Calculated properties

At the SCAN+rVV10 level, SiSSe (Ima2) ((010)-plane biaxial strain: +2%) (remark: doubtful: it relaxed to a cell whose proportions differ from the given one's by over 8%) shows a calculated band gap of 2.6 eV.
At the DFT-HSE06 level, AlNaCs2Br3F3 (Fmm2) shows a calculated band gap of 5.1 eV.